Computed values

With LAK, we obtain for a neutral magnesium-site vacancy (4-fold site) in rhombohedral Mg$_{2}$AsI (No. 160) (28-atom simulation cell) (remark: doubtful: the moment doesn't fit the electron count, so bands are partly filled on this k-mesh) a M$_{tot}$ per cell of 1.004 Bohr magnetons and a maximum spin magnetic moment on a single atom of 0.377 Bohr magnetons.